Computed values

compound	space group	method	remark	conduction-band effective mass [m0]
Ba3SiSe3SO	Cm	r2SCAN+D3(BJ)-ATM	doubtful	0.82
Zr2Sn3S10	P-3m1	HSE06+D3(BJ)	-	0.57
InK₄I₃Br₂	C2/m	GAM	doubtful	0.44
HIrS₂	P3m1	TASK	-	0.55
indium aluminum gallium antimonide (In₂AlGa₃Sb₆)	P1	HSE06	-	0.04
ZnMg₂STe₂	Imm2	HSE06	-	0.21
SrCaMgPBi	Cmc2₁	LDA	-	0.28
lutetium yttrium oxide (LuYO₃)	P2₁/m	r²SCAN	-	0.57